First-principles data

| crystal | symmetry | system | theory | remark | result |
|---|---|---|---|---|---|
| α-quartz GeO<sub>2</sub> | P3<sub>1</sub>21 | Li<sub>Ge</sub> center | r²SCAN with HSE06 band edges | an unsure finite-size correction; the host's gap may be too narrow; the carriers probably lie mostly on the host's atoms | transition level above valence band (-2/-3) 4.32 eV; transition level below conduction band (-2/-3) 1.16 eV |
| luzonite Ga<sub>0.75</sub>Al<sub>0.25</sub>As | - | F<sub>As</sub> center, ordered alloy | G₀W₀@r²SCAN + r²SCAN relaxation energies | not converged with the cell's size; not checked against measurements | transition level above valence band (+2/0) 0.74 eV |